Q: What does TASK give for V_O near the a-Al2O3/bixbyite-In2O3(001) interface (z = 1.9 Å into a-Al2O3 (z = 0 at interface 2), bonding neighbors: 3 Al) (remark: one site in one model; one charge is only metastable; the same calculation in HSE06 missed its lab check)?
A: The charge-transition level (+1/0) above the valence band edge of bixbyite In2O3 is 3.40 eV.